## Ag8Hf4SbO32P7 (P1, No. 1)
r2SCANh results
formation energy: -2.21 eV per atom

## Ga2AlN3 (Cmc21)
r²SCAN results
formation energy: -0.97 eV per atom

## Y4C5 (Pbam, No. 55)
PBEsol results
formation energy: -0.37 eV per atom

## ZnCs4P2 (R-3m, No. 166)
r²SCAN results
formation energy: -0.52 eV per atom

## CaAl4 (I4/mmm)
r2SCAN+rVV10 results
formation energy: -0.21 eV per atom

## Cr2PdO6 (Pnnm, No. 58)
r²SCAN results
formation energy: -1.55 eV per atom

## Ga3Zn3Sc2 (Pmmm, No. 47)
MS2 results
formation energy: -0.46 eV per atom

## Li2Ta4O11 (R-3c)
r²SCAN results
formation energy: -2.98 eV per atom